Computed values

crystal & symmetry & case & theory & result \\
\hline
rhombohedral ordered In3Se3.75S0.25 & R3m, rhombohedral & - & r2SCAN+rVV10 & N(E) within ~0.4 eV of EF 0.169 states/eV per atom \\
trigonal SnAl2Sr3O9 & P-3m1, trigonal & neutral H_i defect, 45-atom cell & r2SCAN & N(E) within ~0.4 eV of EF 0.508 states/eV per atom \\
rhombohedral AgPd2Y4 & R-3m, rhombohedral & - & HSE06 & N(E) within ~0.4 eV of EF 0.636 states/eV per atom \\
monoclinic MoNbTaP3 & Cm, monoclinic & neutral Vac_P defect (next to 2 Mo, 1 Nb and 3 Ta), 36-atom cell & HSE06 & N(E) within ~0.4 eV of EF 0.346 states/eV per atom \\
hexagonal AlTi2N & P63/mmc, hexagonal & Ga_Al defect, 1 in 8 & PBEsol & N(E) within ~0.4 eV of EF 0.440 states/eV per atom \\
Mg2Au & C2/m & - & MVS & N(E) within ~0.4 eV of EF 0.246 states/eV per atom \\
cubic AlCo2Ge & Fm-3m, cubic & neutral Ge_Al defect, 32-atom cell & BEEF-vdW & N(E) within ~0.4 eV of EF 0.435 states/eV per atom; spin polarisation near the Fermi level 16.94 %; total magnetic moment per cell 10.53 μB; maximum local spin moment 0.700 μB \\
tetragonal GaNi2Si & P4/mmm, tetragonal & Pd_Ni defect, 1 in 16 & SOGGA & N(E) within ~0.4 eV of EF 0.274 states/eV per atom \\
V2CrMn & Fm-3m & neutral N interstitial, 32-atom cell & MS-PBEl & N(E) within ~0.4 eV of EF 0.638 states/eV per atom \\
tetragonal Cu2YLa & P4/mmm, tetragonal & neutral Vac_Y defect, 32-atom cell & PBEsol & N(E) within ~0.4 eV of EF 0.882 states/eV per atom \\
tetragonal Zn3Pd2Ti & P4mm, tetragonal & neutral Zn_Pd defect (next to 4 Pd, 4 Ti and 6 Zn), 24-atom cell & r2SCAN & N(E) within ~0.4 eV of EF 0.460 states/eV per atom; spin polarisation near the Fermi level 8.83 %; total magnetic moment per cell 3.072 μB; maximum local spin moment 0.620 μB \\
tetragonal VNb7 & I4/mmm, tetragonal & neutral Va_Nb defect (next to 13 Nb and 1 V), 32-atom cell & HSE06 & N(E) within ~0.4 eV of EF 1.168 states/eV per atom \\